1. VWGeSi3 (#38), (010)-oriented surface, 6.8 Å thick film: DFT (r2SCAN) (remark: doubtful: it includes the strain energy of another functional's geometry) surface energy 2.04 J/m2